r²SCAN+D3(BJ) predicts that an atomically thin sheet of S2Se4Sn2V (space group No. 8) (layer count 1) has an average DOS within approximately ±0.2 eV of the Fermi level of 0.293 states/eV per atom, a spin polarisation in the vicinity of the Fermi level of 77.75 % and a largest local spin magnetic moment μ_spin of 1.277 Bohr magnetons. r2SCAN gives the (001) surface of AgIn4 (space group I4/m) (7.3 Å film) (remark: doubtful: the cell's symmetry or starting geometry may have kept it from a lower structure) an average DOS within approximately ±0.2 eV of the Fermi level of 0.460 states/eV per atom. r2SCAN predicts that the (11-20) CaLa2P surface (space group No. 166) (d_slab = 6.0 Å) has an average DOS within approximately ±0.2 eV of the Fermi level of 1.454 states/eV per atom. r2SCAN gives the (001) B31 nickel monosilicide surface (d_slab = 11.0 Å) a γ_surf of 2.06 J/m2. r2SCAN gives Sn incorporated on the Al sublattice (Sn_Al) in ordered In0.5Al0.5Sb0.5As0.5 (space group No. 156) (substituted fraction x = 1/9) an a-axis length of 4.363 Å, a lattice parameter c of 7.137 Å, an average bond length at the dopant site (4 nearest neighbors) of 2.796 Å and a volume change per atom of 1.732 %. r2SCAN gives AgAu3Cu2Ga4 (space group Amm2) a mean separation ⟨d⟩ between gold and its 10 closest neighbors of 2.793 Å. PBEsol predicts that MnFe3PtNi3 (space group Imm2) has a theoretical Eg of 0.00 eV. optB86b-vdW+U+SOC gives MnO4Sb (space group No. 13) an average DOS within approximately ±0.4 eV of the Fermi level of 0.306 states/eV per atom, a largest local spin magnetic moment μ_spin of 3.545 Bohr magnetons and a maximum absolute local orbital moment of 0.017 Bohr magnetons. HSE06 gives a neutral Cr-on-Pd antisite defect (Cr_Pd) in a sheet of CrO6Pd2 (supercell size: 27 atoms) (remark: doubtful) an electron affinity χ of 7.26 eV. r2SCAN predicts that ordered FrBr0.8I0.2 (space group No. 71) has a V/N of 54.2 Å³/atom. r²SCAN+D3(BJ) predicts that the (100) surface of La2Ag2O5 (space group C2/m) (18.4 Å film) has a γ_surf of 0.87 J/m2. PBEsol gives a neutral Ag monovacancy (V_Ag) in AgAl2Te4 (space group No. 111) (supercell size: 28 atoms) an average DOS within approximately ±0.4 eV of the Fermi level of 0.216 states/eV per atom. PBEsol+DMFT gives Ni2Te3V (space group No. 11) a maximum long-time d-shell magnetic moment in the paramagnetic phase of 0.316 Bohr magnetons, a largest unscreened (instantaneous) d-shell local moment of 1.975 Bohr magnetons and a quasiparticle mass renormalization of 1.359. WC gives Mn incorporated on the Pt sublattice (Mn_Pt) (site 1 of 2) in AuBa6PdPt2 (space group No. 146) (substituted fraction x = 1/6) an average DOS within approximately ±0.4 eV of the Fermi level of 0.669 states/eV per atom, a spin polarisation in the vicinity of the Fermi level of -15.35 %, a total magnetization of the cell of 4.462 Bohr magnetons and a largest local spin magnetic moment μ_spin of 4.424 Bohr magnetons. HSE06 gives ordered Nb2CSi0.5Ge0.5 (space group No. 187) an average DOS within approximately ±0.4 eV of the Fermi level of 0.301 states/eV per atom. r²SCAN+SOC predicts that the (010) IrTi3 surface (space group No. 71) (d_slab = 4.4 Å) has a WF of 4.31 eV. HSE06 predicts that the (101) In2Pd3Zn surface (space group No. 123) (d_slab = 6.0 Å) has a theoretical Eg of 0.00 eV. TASK gives the (10-10) surface of Zr3CuAl3Si2 (space group P-62m) (11.6 Å film) a WF of 3.17 eV. HSE06 predicts that a neutral U monovacancy (V_U) in H2O4U (space group No. 64) (supercell size: 56 atoms) has a theoretical largest gap near EF of 3.583 eV and a theoretical gap between the highest occupied and lowest unoccupied levels of 3.583 eV. HSE06 gives Pt incorporated on the Ni sublattice (Pt_Ni) in Ni6ScSi6 (space group No. 191) (Pt doping level: 16.7%) an average DOS within approximately ±0.4 eV of the Fermi level of 0.281 states/eV per atom. HSE06 predicts that a neutral Pt-on-Ag antisite (next to 6 Ag and 6 Pt) in Pt4Ag5 (space group I4/mmm) (27-atom cell) has an average DOS within approximately ±0.4 eV of the Fermi level of 0.466 states/eV per atom. PBEsol predicts that a (001) thin film of AlPd2 (approximately 15 Å thick, with Pt on the outermost Pd sites) (remark: doubtful) has an average DOS within approximately ±0.2 eV of the Fermi level of 0.288 states/eV per atom. PBEsol predicts that Pd incorporated on the Ta sublattice (Pd_Ta) in θ-tantalum(III) nitride (space group No. 187) (substituted fraction x = 1/18) has a substitution energy of 4.04 eV. r²SCAN+D3(BJ) gives a neutral Se monovacancy (V_Se) (site 4 of 4) in Hf3S2Se8Sn2 (space group No. 164) (supercell size: 45 atoms) a mean outward relaxation of the nearest neighbours around the defect of 0.349 Å and a max. displacement of host atoms of 0.367 Å. HSE06 predicts that Ga incorporated on the Sn sublattice (Ga_Sn) (next to 8 In and 4 Sn) in In4Sn5 (space group No. 139) (substituted fraction x = 1/15) (remark: doubtful) has an average DOS within approximately ±0.4 eV of the Fermi level of 0.410 states/eV per atom. r2SCAN predicts that the (100) surface of Ti3Au4 (space group I4/mmm) (6.7 Å film) (remark: doubtful) has a WF of 4.00 eV. r²SCAN+SOC gives the (10-10) surface of CaCd2 (space group P63/mmc) (10.3 Å film) an average DOS within approximately ±0.2 eV of the Fermi level of 0.591 states/eV per atom. HSEsol+SOC gives the (001) C4MoTi4 surface (space group No. 87) (d_slab = 8.6 Å) a WF of 4.08 eV. optB88-vdW gives Zn incorporated on the Mg sublattice (Zn_Mg) in B2GeMg2Rh5 (space group No. 127) (Zn doping level: 12.5%) an average DOS within approximately ±0.4 eV of the Fermi level of 0.228 states/eV per atom. r2SCAN gives N2ScZr (space group No. 166) an average DOS within approximately ±0.4 eV of the Fermi level of 0.225 states/eV per atom. r²SCAN+rVV10 gives the (100) BaLaNiO6Ru surface (space group No. 82) (d_slab = 8.3 Å) a γ_surf of 1.46 J/m2. r2SCAN predicts that the (001) surface of CrSbSe (space group P213) (6.3 Å film) has a WF of 4.90 eV.